compound & case & method & remark & minimum Ar–S interatomic distance in charge state +2 [angstrom] & minimum Ar–S interatomic distance in charge state 0 [angstrom] \\
\hline
1T-hafnium(IV) sulfide & argon interstitial defect (Ar_i) & hybrid DFT (HSE06) & this charge state isn't settled & 2.68 & 2.81 \\